Relaxed structures from a DFT study of these cases:
- a 2-atom Ru cluster on monolayer MoTe2
- a single Ru adatom on monolayer MoTe2
- a 3-atom Ru cluster on monolayer MoTe2
- a 4-atom Ru cluster on monolayer MoTe2
- a 5-atom Ru cluster on monolayer MoTe2
- a 6-atom Ru cluster on monolayer MoTe2

They can include metastable forms and reference structures, such as a clean host or a free molecule. Learned potentials proposed many of the starting structures, and made any amorphous part.

A slab (Mo16Ru3Te32, net moment 4 μB), relaxed in r2SCAN+rVV10:
51
Lattice="14.1584 0 0 7.0792 12.2615 0 0 0 22.1" pbc="T T F"
Te 10.618 4.09 1.94
Te 8.853 1.018 1.954
Te 12.385 1.017 1.953
Te 5.293 7.146 1.975
Te 15.946 7.144 1.976
Te 8.845 7.154 1.966
Te 12.393 7.153 1.965
Te 7.078 10.216 1.965
Te 10.62 10.234 1.963
Te 14.158 10.216 1.963
Te 17.697 10.219 1.96
Te 1.773 1.052 2.064
Te 5.308 1.053 2.068
Te 7.032 4.07 2.056
Te 14.203 4.069 2.052
Te 3.54 4.06 2.152
Mo 10.618 0 3.759
Mo 8.892 3.041 3.755
Mo 12.346 3.042 3.754
Mo 10.619 6.121 3.756
Mo 7.065 6.184 3.779
Mo 14.171 6.182 3.778
Mo 17.7 6.19 3.831
Mo 8.861 9.2 3.759
Mo 12.379 9.199 3.759
Mo 15.933 9.192 3.76
Mo 19.46 9.191 3.76
Mo 10.618 12.224 3.818
Mo 14.202 12.245 3.771
Mo 21.197 12.247 3.771
Mo 1.756 3.043 3.914
Mo 5.321 3.046 3.918
Te 8.865 1.018 5.569
Te 12.371 1.019 5.566
Te 10.619 4.088 5.562
Te 7.222 4.158 5.569
Te 14.018 4.155 5.567
Te 5.332 7.204 5.602
Te 8.869 7.174 5.557
Te 12.369 7.174 5.557
Te 15.903 7.204 5.598
Te 7.066 10.193 5.553
Te 10.62 10.168 5.583
Te 14.172 10.192 5.554
Te 17.697 10.226 5.551
Te 1.733 0.846 5.665
Te 5.346 0.844 5.665
Te 3.54 4.274 5.784
Ru 5.36 3.012 6.943
Ru 15.88 3.011 6.942
Ru 3.54 1.89 7.857

A slab (Mo16Ru3Te32, net moment 4 μB), relaxed in r2SCAN+rVV10:
51
Lattice="14.1584 0 0 7.0792 12.2615 0 0 0 22.1" pbc="T T F"
Te 5.305 7.083 1.921
Te 17.636 10.249 1.921
Te 1.792 1.035 2.001
Te 5.328 1.032 1.992
Te 8.873 1.035 2.032
Te 12.396 1.039 2.014
Te 3.54 4.067 1.973
Te 7.103 4.101 2.032
Te 10.632 4.095 2.041
Te 14.138 4.079 2.01
Te 12.372 7.139 2.011
Te 15.91 7.142 2
Te 8.868 7.15 2.013
Te 7.066 10.21 2.044
Te 10.642 10.231 2
Te 14.142 10.228 1.973
Mo 19.284 9.089 3.702
Mo 3.562 0.013 3.798
Mo 14.17 0.087 3.785
Mo 5.305 3.072 3.792
Mo 8.87 3.077 3.828
Mo 12.395 3.057 3.835
Mo 15.931 3.087 3.788
Mo 3.56 6.104 3.762
Mo 10.614 6.141 3.835
Mo 14.138 6.119 3.8
Mo 7.068 6.179 3.812
Mo 8.931 9.162 3.785
Mo 12.409 9.188 3.788
Mo 15.915 9.227 3.762
Mo 17.733 12.229 3.812
Mo 14.162 12.255 3.792
Te 6.903 10.116 5.301
Te 15.933 7.155 5.543
Te 5.346 1.043 5.588
Te 8.859 1.008 5.59
Te 1.867 1.078 5.642
Te 3.543 4.1 5.585
Te 7.072 4.103 5.589
Te 10.63 4.093 5.63
Te 14.171 4.088 5.61
Te 5.263 7.131 5.59
Te 12.396 7.163 5.609
Te 14.172 10.215 5.585
Te 17.656 10.188 5.59
Te 10.716 10.274 5.642
Te 12.392 1.006 5.686
Te 8.837 7.163 5.686
Ru 8.63 9.517 6.921
Ru 7.246 11.912 6.919
Ru 7.478 10.45 8.765

A slab (Mo16Ru3Te32), relaxed in r2SCAN+rVV10:
51
Lattice="14.1584 0 0 7.0792 12.2615 0 0 0 22.1" pbc="T T F"
Te 7.079 4.086 0.323
Te 5.213 0.805 1.836
Te 10.854 4.112 1.836
Te 5.17 7.344 1.836
Te 8.938 0.854 1.928
Te 3.349 4.095 1.927
Te 8.95 7.313 1.928
Te 12.449 7.179 1.998
Te 15.875 7.192 1.998
Te 14.152 10.152 1.997
Te 1.75 1.001 2.121
Te 12.417 1.015 2.122
Te 14.17 4.062 2.101
Te 7.071 10.246 2.121
Te 10.59 10.22 2.101
Te 17.715 10.241 2.101
Ru 7.077 2.595 2.47
Ru 5.787 4.835 2.47
Ru 8.373 4.832 2.47
Mo 10.722 6.101 3.749
Mo 17.672 6.234 3.749
Mo 14.082 12.186 3.748
Mo 5.061 2.768 3.8
Mo 9.231 3 3.801
Mo 14.169 6.151 3.838
Mo 6.945 6.495 3.801
Mo 12.401 9.177 3.838
Mo 15.905 9.196 3.838
Mo 0 0 3.936
Mo 10.639 0.004 3.902
Mo 1.764 3.046 3.902
Mo 12.387 3.074 3.899
Mo 8.835 9.212 3.902
Mo 19.462 9.191 3.899
Mo 10.627 12.259 3.898
Te 7.079 4.087 5.239
Te 8.782 0.995 5.62
Te 3.549 4.159 5.621
Te 8.906 7.109 5.62
Te 12.393 7.143 5.626
Te 15.934 7.161 5.626
Te 14.148 10.219 5.627
Te 5.323 0.934 5.736
Te 1.792 1.026 5.71
Te 12.374 1.039 5.71
Te 10.689 4.143 5.738
Te 14.174 4.108 5.674
Te 5.227 7.185 5.737
Te 7.072 10.196 5.71
Te 10.63 10.194 5.674
Te 17.672 10.221 5.674

A slab (Mo16Ru3Te32, net moment 4 μB), relaxed in PBEsol:
51
Lattice="13.9651 0 0 6.9826 12.0942 0 0 0 21.7983" pbc="T T F"
Te 8.73 1.003 1.892
Te 12.219 1.004 1.892
Te 10.474 4.032 1.873
Te 5.217 7.048 1.908
Te 15.73 7.048 1.908
Te 8.722 7.056 1.907
Te 12.226 7.056 1.907
Te 6.98 10.076 1.896
Te 10.474 10.099 1.9
Te 13.967 10.076 1.896
Te 17.457 10.084 1.899
Te 1.746 1.042 2.009
Te 5.236 1.043 2.009
Te 6.932 4.012 1.998
Te 14.016 4.012 1.997
Te 3.491 3.996 2.103
Mo 10.474 0.007 3.706
Mo 8.772 3.004 3.702
Mo 12.176 3.004 3.702
Mo 10.474 6.031 3.703
Mo 6.96 6.099 3.726
Mo 13.987 6.099 3.726
Mo 5.235 9.064 3.703
Mo 8.735 9.08 3.704
Mo 12.213 9.08 3.703
Mo 15.713 9.064 3.703
Mo 14.007 12.07 3.72
Mo 20.906 12.07 3.72
Mo 17.456 6.113 3.777
Mo 10.474 12.06 3.765
Mo 5.258 3 3.875
Mo 15.69 2.999 3.875
Te 8.742 1.007 5.524
Te 12.206 1.008 5.524
Te 10.474 4.031 5.524
Te 7.138 4.111 5.533
Te 13.81 4.111 5.533
Te 8.748 7.078 5.509
Te 12.2 7.078 5.509
Te 6.967 10.048 5.515
Te 10.474 10.025 5.539
Te 13.98 10.048 5.515
Te 17.456 10.088 5.5
Te 1.71 0.808 5.623
Te 5.273 0.808 5.622
Te 5.26 7.109 5.56
Te 15.688 7.109 5.56
Te 3.491 4.23 5.74
Ru 5.304 2.958 6.889
Ru 15.644 2.958 6.888
Ru 3.491 1.89 7.833

A slab (Mo16Ru3Te32, net moment 4 μB), relaxed in rev-vdW-DF2:
51
Lattice="14.1524 0 0 7.0762 12.2564 0 0 0 22.0907" pbc="T T F"
Te 8.848 1.018 1.935
Te 12.381 1.018 1.935
Te 10.614 4.088 1.919
Te 5.29 7.143 1.95
Te 15.938 7.143 1.95
Te 7.075 10.211 1.941
Te 14.154 10.211 1.941
Te 17.691 10.217 1.944
Te 7.029 4.067 2.037
Te 14.2 4.067 2.036
Te 8.839 7.152 1.952
Te 12.389 7.152 1.952
Te 10.614 10.241 1.953
Te 1.77 1.051 2.055
Te 5.306 1.051 2.054
Te 3.538 4.052 2.146
Mo 10.614 0.006 3.754
Mo 8.887 3.045 3.752
Mo 12.341 3.046 3.751
Mo 10.614 6.114 3.754
Mo 7.055 6.178 3.776
Mo 14.174 6.178 3.776
Mo 17.691 6.198 3.823
Mo 5.306 9.184 3.753
Mo 8.851 9.202 3.757
Mo 12.377 9.202 3.757
Mo 15.923 9.184 3.753
Mo 10.615 12.23 3.828
Mo 14.196 12.232 3.769
Mo 21.185 12.232 3.77
Mo 5.332 3.039 3.921
Mo 15.896 3.039 3.921
Te 8.862 1.02 5.579
Te 12.367 1.021 5.579
Te 10.614 4.085 5.578
Te 7.225 4.161 5.59
Te 14.003 4.161 5.59
Te 5.328 7.201 5.614
Te 8.863 7.172 5.567
Te 12.366 7.172 5.567
Te 15.9 7.201 5.614
Te 7.059 10.185 5.572
Te 10.614 10.159 5.599
Te 14.17 10.185 5.572
Te 17.691 10.222 5.555
Te 1.723 0.83 5.686
Te 5.354 0.83 5.686
Te 3.538 4.273 5.784
Ru 5.361 3 6.963
Ru 15.867 3.001 6.963
Ru 3.537 2.012 8.001

A slab (Mo16Ru3Te32, net moment 2 μB), relaxed in PBEsol:
51
Lattice="13.9651 0 0 6.9826 12.0942 0 0 0 21.7983" pbc="T T F"
Te 5.239 6.979 1.845
Te 17.391 10.118 1.845
Te 1.758 1.006 1.941
Te 5.257 1.019 1.918
Te 3.485 4.001 1.906
Te 13.946 4.026 1.932
Te 12.205 7.041 1.932
Te 15.69 7.043 1.932
Te 10.479 10.09 1.941
Te 13.936 10.088 1.906
Te 8.759 1.024 1.971
Te 12.253 1.013 1.969
Te 7.012 4.05 1.97
Te 10.499 4.046 1.998
Te 8.749 7.081 1.969
Te 6.961 10.066 2.003
Mo 18.998 8.953 3.634
Mo 3.52 0.017 3.738
Mo 5.233 3.026 3.733
Mo 15.687 3.051 3.73
Mo 3.514 6.018 3.694
Mo 13.935 6.03 3.743
Mo 12.231 9.036 3.73
Mo 15.697 9.105 3.694
Mo 13.965 12.09 3.733
Mo 13.996 0.062 3.762
Mo 8.748 3.035 3.779
Mo 12.263 3.014 3.786
Mo 6.971 6.101 3.757
Mo 10.487 6.089 3.786
Mo 8.797 9.067 3.762
Mo 17.498 12.057 3.757
Te 6.763 9.951 5.297
Te 5.278 1.032 5.544
Te 8.741 0.99 5.542
Te 3.489 4.046 5.527
Te 6.973 4.051 5.542
Te 5.181 7.027 5.546
Te 15.718 7.059 5.482
Te 17.404 10.044 5.546
Te 13.976 10.069 5.527
Te 1.856 1.072 5.599
Te 10.498 4.045 5.574
Te 13.985 4.042 5.582
Te 12.238 7.067 5.583
Te 10.585 10.142 5.599
Te 12.226 0.99 5.671
Te 8.716 7.069 5.67
Ru 8.548 9.428 6.918
Ru 7.202 11.759 6.919
Ru 7.829 10.568 8.767

A slab (Mo16Ru3Te32, net moment 3.9 μB), relaxed in rev-vdW-DF2:
51
Lattice="14.1524 0 0 7.0762 12.2564 0 0 0 22.0907" pbc="T T F"
Te 5.304 7.08 1.898
Te 17.628 10.245 1.898
Te 1.788 1.035 1.983
Te 5.324 1.031 1.973
Te 8.87 1.034 2.017
Te 12.394 1.038 1.995
Te 3.537 4.065 1.952
Te 7.099 4.1 2.017
Te 10.63 4.094 2.024
Te 14.133 4.078 1.99
Te 12.367 7.136 1.99
Te 15.905 7.14 1.985
Te 8.865 7.15 1.995
Te 7.063 10.206 2.043
Te 10.636 10.224 1.983
Te 14.134 10.223 1.952
Mo 19.262 9.078 3.699
Mo 3.555 0.01 3.793
Mo 14.164 0.1 3.792
Mo 5.298 3.07 3.789
Mo 8.869 3.078 3.826
Mo 12.393 3.053 3.833
Mo 15.923 3.088 3.785
Mo 3.564 6.1 3.758
Mo 10.609 6.142 3.833
Mo 14.13 6.115 3.797
Mo 7.063 6.184 3.809
Mo 8.938 9.152 3.792
Mo 12.404 9.182 3.785
Mo 15.91 9.229 3.758
Mo 14.153 12.246 3.789
Mo 17.733 12.217 3.809
Te 6.899 10.111 5.298
Te 5.342 1.041 5.601
Te 8.855 1.005 5.599
Te 3.542 4.099 5.6
Te 7.067 4.102 5.599
Te 10.627 4.093 5.643
Te 14.165 4.088 5.625
Te 5.26 7.127 5.608
Te 12.392 7.159 5.624
Te 15.928 7.153 5.551
Te 14.166 10.21 5.599
Te 17.647 10.184 5.608
Te 12.379 1.011 5.712
Te 1.869 1.083 5.659
Te 8.834 7.151 5.712
Te 10.717 10.269 5.659
Ru 8.623 9.511 6.956
Ru 7.241 11.905 6.956
Ru 7.52 10.47 8.805

A slab (Mo16Ru4Te32, net moment 4 μB), relaxed in r2SCAN+rVV10:
52
Lattice="14.1584 0 0 7.0792 12.2615 0 0 0 22.1" pbc="T T F"
Te 1.769 1.015 1.93
Te 3.546 4.09 1.931
Te 7.095 4.086 1.94
Te 10.602 4.085 1.94
Te 14.152 4.091 1.93
Te 5.316 7.168 1.939
Te 8.849 7.153 1.93
Te 12.382 7.167 1.939
Te 7.07 10.205 1.94
Te 10.629 10.205 1.94
Te 5.385 0.977 2.055
Te 8.846 0.986 2.139
Te 12.312 0.979 2.056
Te 15.929 7.24 2.056
Te 14.191 10.233 2.139
Te 17.668 10.238 2.137
Mo 1.769 3.065 3.728
Mo 5.324 3.116 3.744
Mo 12.377 3.118 3.744
Mo 3.591 6.116 3.743
Mo 7.082 6.133 3.732
Mo 10.617 6.132 3.732
Mo 14.106 6.117 3.743
Mo 8.85 9.194 3.733
Mo 7.117 12.224 3.743
Mo 10.58 12.225 3.743
Mo 8.848 3.136 3.796
Mo 5.371 9.161 3.795
Mo 12.326 9.159 3.796
Mo 15.933 9.234 3.941
Mo 14.189 12.24 3.942
Mo 17.663 12.245 3.941
Te 1.769 1.028 5.538
Te 5.169 1.102 5.539
Te 12.529 1.103 5.539
Te 3.534 4.083 5.537
Te 14.164 4.085 5.538
Te 15.928 6.991 5.538
Te 8.849 7.153 5.521
Te 7.057 4.139 5.565
Te 10.641 4.139 5.564
Te 5.342 7.109 5.565
Te 12.355 7.107 5.565
Te 7.135 10.211 5.564
Te 10.564 10.211 5.565
Te 8.849 1.269 5.813
Te 13.944 10.095 5.812
Te 17.912 10.094 5.813
Ru 7.005 0.043 6.961
Ru 10.693 0.043 6.962
Ru 15.929 9.11 6.961
Ru 15.928 11.239 7.952

A slab (Mo16Ru4Te32, net moment 2 μB), relaxed in r2SCAN+rVV10:
52
Lattice="14.1584 0 0 7.0792 12.2615 0 0 0 22.1" pbc="T T F"
Te 8.794 1.077 1.939
Te 12.443 1.077 1.939
Te 5.329 7.077 1.939
Te 15.908 7.079 1.94
Te 7.154 10.238 1.939
Te 14.084 10.238 1.94
Te 17.699 10.219 1.935
Te 1.771 1.022 2.05
Te 5.308 1.023 2.049
Te 3.54 4.085 2.049
Te 7.079 4.087 2.019
Te 14.158 4.088 2.02
Te 10.619 10.217 2.02
Te 10.619 4.09 2.053
Te 8.851 7.151 2.053
Te 12.386 7.151 2.052
Mo 10.619 0.207 3.671
Mo 5.489 9.093 3.671
Mo 15.751 9.094 3.671
Mo 5.333 3.079 3.83
Mo 8.825 3.052 3.823
Mo 12.412 3.052 3.823
Mo 15.905 3.079 3.83
Mo 7.056 6.117 3.823
Mo 10.619 6.131 3.843
Mo 14.181 6.118 3.823
Mo 17.697 6.196 3.804
Mo 8.849 9.223 3.823
Mo 12.389 9.222 3.822
Mo 10.62 12.235 3.83
Mo 14.214 12.229 3.805
Mo 21.18 12.228 3.805
Te 17.7 10.219 4.976
Te 1.752 1.012 5.591
Te 5.327 1.011 5.593
Te 3.54 4.108 5.593
Te 7.085 4.091 5.635
Te 10.619 4.069 5.612
Te 14.153 4.091 5.635
Te 8.833 7.162 5.612
Te 12.405 7.162 5.612
Te 10.619 10.211 5.634
Te 8.844 1.012 5.665
Te 12.394 1.014 5.666
Te 5.298 7.153 5.664
Te 15.939 7.153 5.666
Te 7.074 10.227 5.666
Te 14.164 10.227 5.665
Ru 16.363 9.447 6.924
Ru 19.034 9.447 6.927
Ru 17.698 11.761 6.927
Ru 17.698 10.218 8.774

A slab (Mo16Ru4Te32), relaxed in r2SCAN+rVV10:
52
Lattice="14.1584 0 0 7.0792 12.2615 0 0 0 22.1" pbc="T T F"
Te 5.327 0.69 0.686
Te 8.757 0.795 0.694
Te 7.099 4.328 1.734
Te 14.131 9.81 1.737
Te 1.664 1.015 1.921
Te 12.398 1.028 2.005
Te 3.526 4.148 2.022
Te 10.614 4.166 2.024
Te 12.318 6.992 2.009
Te 15.954 7.001 2.009
Te 14.142 4.054 2.051
Te 10.552 10.255 2.085
Te 17.657 10.278 2.12
Te 5.282 7.232 2.185
Te 8.811 7.25 2.179
Te 7.024 10.267 2.22
Ru 6.925 1.706 2.386
Ru 4.192 1.736 2.691
Ru 9.84 1.792 2.784
Ru 12.64 11.674 2.97
Mo 15.54 11.771 3.089
Mo 14.147 6.091 3.845
Mo 12.33 8.986 3.754
Mo 15.898 8.966 3.791
Mo 15.826 2.945 3.85
Mo 12.422 3.018 3.854
Mo 5.64 3.543 3.889
Mo 8.54 3.541 3.918
Mo 17.672 6.144 3.94
Mo 10.584 6.168 3.931
Mo 14.164 0.059 4.019
Mo 7.053 6.166 3.956
Mo 19.411 9.248 4.005
Mo 8.804 9.271 4.005
Mo 10.093 12.242 4.031
Mo 18.071 12.244 4.071
Te 5.34 1.049 4.988
Te 14.118 10.412 5.172
Te 8.815 1.082 5.285
Te 3.539 4.018 5.617
Te 10.586 4.081 5.657
Te 14.141 4.087 5.665
Te 12.398 7.14 5.699
Te 15.87 7.111 5.725
Te 10.683 10.177 5.732
Te 5.255 7.187 5.754
Te 8.831 7.208 5.752
Te 17.55 10.144 5.755
Te 7.025 10.256 5.794
Te 12.47 1.121 5.922
Te 1.661 1.109 5.953
Te 7.048 4.298 6.013

A slab (Mo16Ru4Te32, net moment 4 μB), relaxed in PBEsol:
52
Lattice="13.9651 0 0 6.9826 12.0942 0 0 0 21.7983" pbc="T T F"
Te 1.746 1.001 1.867
Te 3.497 4.035 1.867
Te 6.999 4.029 1.873
Te 10.457 4.029 1.873
Te 13.959 4.035 1.867
Te 5.243 7.071 1.873
Te 8.728 7.055 1.868
Te 12.213 7.071 1.873
Te 6.972 10.065 1.873
Te 10.485 10.065 1.873
Te 5.316 0.962 2.002
Te 12.14 0.963 2.002
Te 15.711 7.146 2.002
Te 8.728 0.97 2.082
Te 13.998 10.097 2.082
Te 17.424 10.098 2.082
Mo 1.746 3.024 3.677
Mo 5.253 3.079 3.69
Mo 8.728 3.099 3.743
Mo 12.204 3.079 3.69
Mo 3.547 6.033 3.69
Mo 6.983 6.048 3.676
Mo 10.473 6.047 3.676
Mo 13.909 6.033 3.69
Mo 5.302 9.033 3.743
Mo 12.155 9.033 3.743
Mo 8.728 9.07 3.676
Mo 7.023 12.053 3.69
Mo 10.434 12.053 3.69
Mo 15.712 9.109 3.9
Mo 13.998 12.075 3.9
Mo 17.423 12.076 3.9
Te 1.746 1.014 5.497
Te 5.082 1.097 5.495
Te 12.374 1.097 5.494
Te 3.486 4.028 5.497
Te 13.971 4.028 5.497
Te 6.96 4.086 5.526
Te 10.496 4.086 5.526
Te 15.711 6.877 5.495
Te 5.273 7.008 5.526
Te 12.183 7.008 5.526
Te 8.728 7.055 5.473
Te 7.041 10.071 5.526
Te 10.415 10.071 5.526
Te 8.729 1.267 5.766
Te 13.741 9.949 5.765
Te 17.68 9.948 5.765
Ru 6.89 0.054 6.926
Ru 10.567 0.053 6.926
Ru 15.711 8.963 6.926
Ru 15.711 11.086 7.898

A slab (Mo16Ru4Te32, net moment 4 μB), relaxed in rev-vdW-DF2:
52
Lattice="14.1524 0 0 7.0762 12.2564 0 0 0 22.0907" pbc="T T F"
Te 1.769 1.015 1.914
Te 3.544 4.089 1.913
Te 7.091 4.084 1.918
Te 10.599 4.084 1.918
Te 14.147 4.089 1.914
Te 8.845 7.149 1.914
Te 5.313 7.163 1.918
Te 12.377 7.163 1.918
Te 7.067 10.201 1.918
Te 10.623 10.201 1.918
Te 5.383 0.977 2.042
Te 12.307 0.977 2.042
Te 15.922 7.238 2.042
Te 8.845 0.986 2.126
Te 14.184 10.231 2.126
Te 17.66 10.232 2.126
Mo 1.769 3.064 3.729
Mo 5.322 3.117 3.741
Mo 12.368 3.117 3.741
Mo 3.591 6.115 3.741
Mo 7.075 6.128 3.728
Mo 10.615 6.128 3.728
Mo 14.099 6.115 3.741
Mo 8.845 9.193 3.728
Mo 7.114 12.217 3.741
Mo 10.576 12.217 3.741
Mo 8.845 3.142 3.791
Mo 5.375 9.153 3.791
Mo 12.316 9.153 3.791
Mo 15.922 9.228 3.947
Mo 14.184 12.238 3.947
Mo 17.659 12.239 3.947
Te 8.845 7.15 5.529
Te 1.769 1.027 5.553
Te 5.159 1.107 5.555
Te 12.532 1.107 5.555
Te 3.534 4.083 5.553
Te 7.054 4.139 5.58
Te 10.637 4.139 5.58
Te 14.157 4.083 5.553
Te 15.922 6.978 5.555
Te 5.342 7.103 5.58
Te 12.348 7.103 5.58
Te 7.134 10.206 5.58
Te 10.557 10.206 5.58
Te 8.845 1.279 5.822
Te 13.93 10.085 5.822
Te 17.913 10.085 5.822
Ru 6.996 0.047 6.996
Ru 10.695 0.047 6.996
Ru 15.921 9.099 6.996
Ru 15.921 11.235 7.975

A slab (Mo16Ru4Te32, net moment 2 μB), relaxed in PBEsol:
52
Lattice="13.9651 0 0 6.9826 12.0942 0 0 0 21.7983" pbc="T T F"
Te 8.676 1.058 1.874
Te 12.272 1.058 1.873
Te 5.254 6.985 1.874
Te 15.694 6.985 1.874
Te 7.052 10.099 1.873
Te 13.896 10.099 1.874
Te 17.457 10.079 1.913
Te 1.744 1.007 1.988
Te 5.239 1.007 1.987
Te 3.491 4.034 1.987
Te 6.988 4.035 1.956
Te 10.474 4.035 1.985
Te 13.96 4.035 1.956
Te 8.731 7.053 1.985
Te 12.216 7.053 1.985
Te 10.474 10.072 1.956
Mo 10.474 0.23 3.632
Mo 5.436 8.956 3.632
Mo 15.512 8.956 3.632
Mo 5.264 3.039 3.773
Mo 8.712 3.006 3.767
Mo 12.236 3.006 3.767
Mo 15.684 3.039 3.773
Mo 6.959 6.042 3.767
Mo 10.474 6.047 3.787
Mo 13.988 6.042 3.767
Mo 17.456 6.124 3.751
Mo 8.721 9.094 3.767
Mo 12.227 9.093 3.767
Mo 10.474 12.063 3.773
Mo 14.031 12.056 3.752
Mo 20.881 12.056 3.752
Te 17.457 10.079 4.922
Te 1.728 0.998 5.541
Te 5.255 0.998 5.541
Te 3.491 4.052 5.541
Te 8.712 1.008 5.639
Te 12.236 1.008 5.64
Te 6.994 4.038 5.584
Te 10.474 4.014 5.567
Te 13.954 4.038 5.583
Te 5.229 7.041 5.639
Te 15.719 7.041 5.639
Te 8.713 7.064 5.567
Te 12.235 7.064 5.568
Te 6.991 10.092 5.639
Te 10.474 10.065 5.583
Te 13.957 10.092 5.639
Ru 16.125 9.31 6.883
Ru 18.788 9.31 6.883
Ru 17.456 11.616 6.883
Ru 17.456 10.078 8.709

A slab (Mo16Ru4Te32, net moment 2 μB), relaxed in rev-vdW-DF2:
52
Lattice="14.1524 0 0 7.0762 12.2564 0 0 0 22.0907" pbc="T T F"
Te 8.795 1.073 1.919
Te 12.434 1.074 1.919
Te 5.327 7.08 1.919
Te 15.902 7.08 1.919
Te 7.147 10.231 1.919
Te 14.082 10.231 1.919
Te 17.691 10.214 1.933
Te 1.77 1.022 2.033
Te 5.307 1.022 2.033
Te 3.538 4.085 2.033
Te 7.079 4.087 2.001
Te 10.614 4.09 2.032
Te 14.15 4.087 2.001
Te 8.849 7.148 2.032
Te 12.38 7.148 2.032
Te 10.614 10.21 2.001
Mo 10.614 0.22 3.677
Mo 5.498 9.082 3.677
Mo 15.731 9.082 3.677
Mo 8.826 3.049 3.818
Mo 12.403 3.049 3.819
Mo 5.333 3.079 3.826
Mo 15.896 3.079 3.827
Mo 7.053 6.119 3.818
Mo 10.615 6.128 3.839
Mo 14.175 6.12 3.818
Mo 17.691 6.203 3.801
Mo 8.842 9.217 3.819
Mo 12.387 9.216 3.819
Mo 10.615 12.227 3.827
Mo 14.217 12.219 3.8
Mo 21.164 12.219 3.8
Te 17.691 10.214 4.981
Te 1.749 1.01 5.601
Te 5.327 1.01 5.601
Te 3.538 4.108 5.601
Te 7.086 4.091 5.644
Te 10.614 4.068 5.625
Te 14.143 4.091 5.644
Te 8.83 7.159 5.625
Te 12.399 7.158 5.625
Te 10.614 10.203 5.644
Te 8.833 1.017 5.69
Te 12.396 1.016 5.69
Te 5.297 7.141 5.69
Te 15.931 7.142 5.69
Te 7.078 10.227 5.69
Te 14.151 10.226 5.69
Ru 16.35 9.44 6.96
Ru 19.031 9.44 6.96
Ru 17.69 11.761 6.96
Ru 17.691 10.213 8.801

A slab (Mo16Ru5Te32, net moment 2 μB), relaxed in r2SCAN+rVV10:
53
Lattice="14.1584 0 0 7.0792 12.2615 0 0 0 22.1" pbc="T T F"
Te 14.147 3.984 1.903
Te 12.293 7.194 1.903
Te 1.785 1.016 2.038
Te 5.319 1.028 2.023
Te 8.849 1.023 2.042
Te 12.382 1.003 2.014
Te 3.573 4.061 1.981
Te 7.08 4.087 2.041
Te 10.615 4.085 2.037
Te 15.918 7.147 1.971
Te 5.356 7.169 1.979
Te 8.829 7.156 2.014
Te 7.093 10.226 2.017
Te 10.621 10.234 2.039
Te 17.736 10.25 1.979
Te 14.152 10.259 1.981
Mo 13.965 6.019 3.627
Mo 3.645 6.08 3.737
Mo 15.936 9.314 3.737
Mo 3.566 0.016 3.831
Mo 7.072 0.003 3.826
Mo 14.148 0.002 3.818
Mo 12.42 3.042 3.799
Mo 5.309 3.058 3.826
Mo 8.844 3.063 3.833
Mo 15.928 3.114 3.793
Mo 7.078 6.136 3.829
Mo 10.614 6.17 3.799
Mo 8.845 9.186 3.818
Mo 12.431 9.172 3.793
Mo 19.463 9.193 3.799
Mo 17.703 12.257 3.829
Te 15.79 7.073 5.145
Te 1.77 1.047 5.592
Te 5.316 1.026 5.644
Te 8.85 1.017 5.624
Te 12.392 1.03 5.62
Te 7.076 4.09 5.625
Te 10.636 4.097 5.587
Te 14.164 4.124 5.59
Te 12.423 7.139 5.59
Te 5.322 7.185 5.642
Te 8.858 7.152 5.619
Te 7.088 10.223 5.603
Te 10.64 10.206 5.591
Te 17.732 10.213 5.641
Te 3.537 4.084 5.673
Te 14.155 10.218 5.673
Ru 17.31 6.407 6.969
Ru 15.974 8.722 6.97
Ru 15.144 5.398 7.754
Ru 14.015 7.35 7.753
Ru 16.248 7.338 8.973

A slab (Mo16Ru5Te32, net moment 2 μB), relaxed in r2SCAN+rVV10:
53
Lattice="14.1584 0 0 7.0792 12.2615 0 0 0 22.1" pbc="T T F"
Te 5.303 0.941 1.891
Te 1.765 1.018 2.004
Te 8.868 0.992 1.978
Te 12.425 1.025 2.008
Te 3.584 4.124 2.036
Te 7.17 4.117 1.953
Te 10.678 4.091 1.961
Te 14.169 4.091 1.984
Te 12.336 7.163 1.98
Te 15.87 7.199 1.952
Te 7.07 10.227 2.03
Te 10.569 10.215 2.039
Te 14.131 10.213 1.979
Te 17.719 10.205 1.996
Te 8.774 7.128 2.113
Te 5.323 7.167 2.061
Mo 5.507 2.924 3.678
Mo 8.934 3.063 3.742
Mo 0.013 0.005 3.828
Mo 3.554 0.039 3.807
Mo 15.893 3.04 3.774
Mo 12.408 3.071 3.799
Mo 10.632 6.08 3.803
Mo 14.118 6.149 3.763
Mo 17.617 6.306 3.782
Mo 12.37 9.193 3.795
Mo 15.91 9.231 3.779
Mo 19.478 9.224 3.844
Mo 17.727 12.246 3.776
Mo 14.124 12.259 3.761
Mo 6.987 6.035 3.873
Mo 8.791 9.229 3.854
Te 3.749 4.08 5.227
Te 8.874 0.99 5.536
Te 5.312 1.022 5.614
Te 12.391 1.034 5.595
Te 7.176 3.818 5.643
Te 10.64 4.061 5.602
Te 14.168 4.13 5.619
Te 8.835 7.121 5.602
Te 12.355 7.157 5.588
Te 15.765 7.24 5.579
Te 10.617 10.234 5.596
Te 14.135 10.249 5.573
Te 17.669 10.247 5.6
Te 1.789 1.021 5.673
Te 7.062 10.248 5.661
Te 5.19 7.269 5.787
Ru 6.936 5.891 6.927
Ru 17.453 5.856 6.939
Ru 2.23 3.295 6.959
Ru 4.441 2.759 7.681
Ru 5.079 4.924 8.099
